DD-PBE0 on HSE06 geometries predicts that the barium-vacancy pair (Ba(Hf)–V(O)) in monoclinic HfO2 (charge -3, spin 1/2, on the O site with 3 Hf at a mean 2.08 Å, about C1 symmetry, nucleus: O with 4 Hf at 2.11 to 2.41 Å, 2.41 Å from the atom with the most spin) has a ¹⁷O hyperfine coupling (Axx + Ayy + Azz)/3 of -7.31 MHz, a ¹⁷O anisotropic hfi parameter (A∥ − a)/2 of -1.17 MHz, a ¹⁷O quadrupole coupling constant of -0.76 MHz and a ∫(ρ↑ − ρ↓) dV over the atom's Voronoi cell of 0.011 electrons.